At the r²SCAN level, YAG (Y₃Al₅O₁₂) (space group #230) shows an rms atomic displacement of yttrium per Cartesian direction at 298 K of 0.059 Å, an rms atomic displacement of aluminum per Cartesian direction at 298 K of 0.057 Å and an rms atomic displacement of oxygen per Cartesian direction at 298 K of 0.066 Å.
At the r²SCAN level, MgNb₂S₄ (space group #58) shows an rms displacement of Mg along the a axis at 298 K of 0.099 Å, a b-axis RMS displacement of Mg at 298 K of 0.077 Å, a u_rms,∥c(Mg, 298 K) of 0.087 Å, an rms displacement of Nb along the a axis at 298 K of 0.059 Å, a b-axis RMS displacement of Nb at 298 K of 0.061 Å and a u_rms,∥c(Nb, 298 K) of 0.060 Å.